| Compound | Case | Functional | Remark | Result |
|---|---|---|---|---|
| amorphous gallium zinc oxide with an atomic Ga:Zn ratio of 1:5 | Zn atom (bonded to 4 O; 3.94 Å from the defect) at an O vacancy holding one H (charge +1; as H on metal; the missing O was bonded to 1 Ga and 2 Zn; nearest metals Ga at 1.7 Å, Zn at 1.9 Å, Zn at 2.1 Å, Ga at 3.2 Å and Zn at 3.2 Å) | DFT (r2SCAN) | such values missed their lab check; a learned potential made the glass | quadrupole coupling C_Q of ⁶⁷Zn 26.7 MHz; field-gradient asymmetry η 0.65 |
| N(CH3)2-precovered (3.7 nm⁻²), Si-terminated Mo3Si(110) with adsorbed Si3H8 | in-plane cell area 1.35 nm² | rev-vdW-DF2 | this method missed its lab check on clean surfaces; the layer rearranges into a higher form than its reference, and a lower one may exist; an adsorbate has partly split; the search may have missed a lower arrangement of the layer | adsorption energy (negative if bound) -1.52 eV |